r2SCAN gives the Y-Pd-Zn compound YPd$_{2}$Zn$_{3}$ in P6/mmm an imaginary part of the interband dielectric function at 3 eV of 7.9 and an imaginary part of the interband dielectric function at 5 eV of 6.4.
r2SCAN gives MoPdPt4 in C2/m a magnitude of e²qQ/h at the Pd site of 96.8 MHz and a frequency of the uppermost Pd NQR line of 28.9 MHz.
r2SCAN predicts that plutonium tungsten boride (PuWB$_{3}$) in P2$_{1}$/m has a number of electrons in occupied 6d states per Pu atom of 2.4, a normalized first moment of the occupied Pu 6d projected density of states about E$_{F}$ of -3.78 eV, a number of electrons in occupied 5f states per Pu atom of 5.3, a normalized first moment of the occupied Pu 5f projected density of states about E$_{F}$ of -1.15 eV, a number of electrons in occupied 5d states per W atom of 4.7 and a normalized first moment of the occupied W 5d projected density of states about E$_{F}$ of -3.61 eV.
r2SCAN+rVV10 gives C16H14S2 in P-1 a conduction-band effective mass of 1.30 m_0.
r2SCAN shifted to the HSE06 gap predicts that thallium silver zinc fluoride (Tl$_{2}$AgZnF$_{6}$) in I4/mmm has a long-wavelength refractive index of 1.96, an ε$_{∞}$ of 3.85, a n(589 nm) of 2.20, a Δn(λ → ∞) of 0.250, an optical birefringence at 589 nm of 0.479 and a direct absorption edge (α = 1 μm⁻¹) of 2.31 eV.
r2SCAN gives the Y-Au-Zn compound Y$_{6}$AuZn$_{2}$ in Immm a (ρλ)_max (worst transport axis) of 41.3 ×10⁻¹⁶ Ω m².
r2SCAN gives barium strontium hydride (Ba$_{4}$SrH$_{10}$) in R$\bar{3}$m an electron DOS effective mass of 1.2 m_0, a N$_{C}$ (300 K) of 3.4e+19 per cm³, a splitting between the lowest and second-lowest conduction bands of 0.27 eV, a hole effective mass of 0.57 m_0, a hole DOS mass m$_{dh}$ of 0.53 m_0 and a VB effective density of states at room temperature of 9.7e+18 per cm³.
r2SCAN+U shifted to the HSE06 gap gives spinel ZnCo$_{2}$O$_{4}$ a direct absorption edge (α = 10 μm⁻¹) of 4.26 eV, a direct-transition absorption coefficient α(589 nm) of 0.00 per μm and a limiting efficiency of a 0.5-micrometre-thick solar cell based on the direct absorption spectrum of 0.0 %.
r2SCAN gives the Mg-Au-Al compound Mg$_{2}$Au$_{3}$Al$_{5}$ in Cmc2$_{1}$ an average Bader charge of Mg of 1.61 e, an average Bader charge of Au of -3.35 e and an average Bader charge of Al of 1.37 e.
r2SCAN+rVV10 gives the 237Np Mössbauer parameters of cesium neptunium selenide (Cs$_{5}$NpSe$_{6}$) in C2/m a Np isomer shift δ (vs. NpAl$_{2}$) of -25 mm/s.
r2SCAN predicts that monoclinic Y4IrSeS2 in P2/m has a shear modulus G of 40.8 GPa, a tensile modulus of 104 GPa, a ν of 0.28, a ρ of 6.24 g/cm³, a B of 78.2 GPa and a universal elastic anisotropy (A$_{U}$) of 0.68.
r2SCAN gives the Hf-Nb-Ru compound HfNbRu$_{2}$ in P4/mmm a Hf 5d PDOS at E$_{F}$ (states/eV/Hf atom) of 0.31, a Nb 4d PDOS at E$_{F}$ (states/eV/Nb atom) of 1.20 and a Ru 4d PDOS at E$_{F}$ (states/eV/Ru atom) of 0.80.